Computed values

formula	functional	remark	result
YF$_{3}$(010)/Ba$_{2}$ZnN$_{2}$(001) interface	r2SCAN+rVV10 with HSE06 band edges	-	valence offset (film less substrate) -8.74 eV; conduction offset (film less substrate) 0.39 eV
ZrS$_{3}$(001)/CaMnO$_{3}$(100) interface	r2SCAN+rVV10 with HSE06 band edges	-	valence offset (film less substrate) 0.58 eV; conduction offset (film less substrate) 0.64 eV
ZnAl$_{2}$Se$_{4}$(001)/AgLaOS(001) interface	r2SCAN+rVV10 with HSE06 band edges	-	valence offset (film less substrate) -0.50 eV; conduction offset (film less substrate) 0.33 eV
P213 RuGe(100) on Fmmm Cs2P3(001)	r2SCAN+rVV10 with HSE06 band edges	-	valence offset (film less substrate) -0.11 eV; conduction offset (film less substrate) -0.95 eV
WS$_{2}$(0001)/AlAs(110) interface	r2SCAN+rVV10 with HSE06 band edges	-	valence offset (film less substrate) 0.22 eV; conduction offset (film less substrate) -0.25 eV
Pnma CaH2(100) on P63mc CdS(11-20)	r2SCAN+rVV10 with HSE06 band edges	-	valence offset (film less substrate) -0.05 eV; conduction offset (film less substrate) 1.89 eV
CuCl(110)/CoF$_{2}$(100) interface	r2SCAN+rVV10 with HSE06 band edges	-	valence offset (film less substrate) 1.95 eV; conduction offset (film less substrate) -0.66 eV
Pnma SrV2O6(100) on R-3m SnSb2Te4(0001)	r2SCAN+rVV10 with HSE06 band edges	-	valence offset (film less substrate) -3.79 eV; conduction offset (film less substrate) 0.20 eV
AlInP$_{2}$(100) [zincblende (110)]/Sr$_{2}$Nb$_{2}$O$_{7}$(010) interface	r2SCAN+rVV10 with HSE06 band edges	-	valence offset (film less substrate) 3.73 eV; conduction offset (film less substrate) 1.86 eV
MoSe$_{2}$(0001)/hexagonal MoS$_{2}$(0001) interface	r2SCAN+rVV10 with HSE06 band edges	-	valence offset (film less substrate) 0.48 eV; conduction offset (film less substrate) 0.43 eV
I-42d CuGaTe2(103) on I-42d AgGaSe2(103)	r2SCAN+rVV10	not checked against measurements	valence offset (film less substrate) 0.82 eV; conduction offset (film less substrate) 0.61 eV
R-3m GeSb2Te4(0001) on R-3m MgAl2Se4(0001)	r2SCAN+rVV10 with HSE06 band edges	-	valence offset (film less substrate) 0.75 eV